Calculated properties

r2SCAN predicts that Al3As2Sb (space group P3m1) (+0.5% biaxial strain in the (0001) plane) has a hole effective mass (harmonic mean over directions) of 0.300 mₑ, a strain energy per atom of 0.590 meV/atom and an average of the two in-plane principal stresses (tension taken as positive) of 0.758 GPa. PBE predicts that In3ScO6 (space group R32) (R32 order with 50% unlike pairs) (remark: doubtful) has a hole effective mass (harmonic mean over directions) of 2.065 mₑ. PW91 gives SnSiC2 (space group P3m1) (-3% uniaxial strain along [0001], other dimensions held) a hole effective mass (harmonic mean over directions) of 0.565 mₑ. revTPSS gives ordered Hf0.5Zr0.5O2 (space group Pmmn) (-2% biaxial strain in the (001) plane) a hole effective mass (harmonic mean over directions) of 1.109 mₑ.